crystal & case & method & remark & result \\
\hline
N atom transfer from adsorbed CH$_{3}$C(CH$_{3}$)N to the Al-terminated Ni$_{2}$Al$_{3}$(10$\bar{1}$1) surface, leaving CH$_{3}$CCH$_{3}$* & - & RPBE//rev-vdW-DF2 & - & E$_{a}$ from the adsorbed reactant 0.75 eV \\
the reaction Al(N(CH3)2)2(Cp)* → Al(N(CH3)2)(Cp)* + N(CH3)2* on Al-terminated NiAl(100) & - & rev-vdW-DF2 & this method missed its lab check; an adsorbate's ring lies on the surface, and has nearly left its metal & E$_{a}$ from the adsorbed reactant 0.84 eV \\
the reaction SiH3CH3* → SiH2CH3* + H* on Si-terminated tetragonal MoSi2(112) precovered with 16.9 Si per nm² & 1.24 nm² cell & rev-vdW-DF2 & this method missed its lab check on clean surfaces' barriers; the surface itself rearranges; the layer rearranges into a lower form than its reference; the layer has a lower arrangement that the search missed; counts from the reactant's rearranged layer & E$_{a}$ from the adsorbed reactant 0.34 eV \\
CH$_{3}$OH* → CH$_{2}$OH* + H* on Si-terminated HfSi(210) (b < c < a) & - & RPBE//rev-vdW-DF2 & - & E$_{a}$ from the adsorbed reactant 1.53 eV; TS energy vs. gas-phase reactant 0.92 eV \\
dissociation of adsorbed SiHF into adsorbed SiF and adsorbed H on the Si-terminated (021) surface of ZrSi$_{2}$ (c < a < b setting) & - & r2SCAN+rVV10//rev-vdW-DF2 & the same calculation in rev-vdW-DF2 missed its lab check; the barrier may be too low, as DFT didn't follow the whole path & E$_{a}$ from the adsorbed reactant 0.17 eV \\
surface reaction N$_{2}$H$_{4}$(ads) → 2 NH$_{2}$(ads) on Ir(211) with 1.6 preadsorbed Cp ligands per nm² & cell cross-section 1.82 nm^2 & optB88-vdW//rev-vdW-DF2 & the same calculation in rev-vdW-DF2 missed its lab check on clean surfaces' barriers & E$_{a}$ from the adsorbed reactant 0.16 eV; E$_{a}$,rev (from separately adsorbed products) 2.68 eV \\
the reaction CH3CH(CH3)OH* → CH3CH(CH3)O* + H* on Mo(110) precovered with 5.3 Br per nm² & 1.12 nm² cell & RPBE//rev-vdW-DF2 & the layer rearranges into a higher form than its reference, and a lower one may exist; the reactant is unbound in this method, so this means little & E$_{a}$ from the adsorbed reactant 0.52 eV \\
reaction Hf(N(CH3)2)3(NH2)(Cp)* → Hf(N(CH3)2)2(NH2)(Cp)* + N(CH3)2* on Hf/N-terminated HfN(100) & - & RPBE//rev-vdW-DF2 & - & E$_{a}$ from the adsorbed reactant 0.31 eV \\